DFT results

At the r²SCAN+rVV10 on rescaled r²SCAN geometries level, P at a vacancy trap on the Zr sublattice of cubic zirconium nitride (ZrN) in Fm-3m, #225 (remark: not checked against measurements) shows a log10 of the vacancies per host atom needed to trap half of the P (100 °C) of -37.7, a log10 of the vacancies per host atom needed to trap half of the P (400 °C) of -21.2 and a log10 of the vacancies per host atom needed to trap half of the P (800 °C) of -13.5.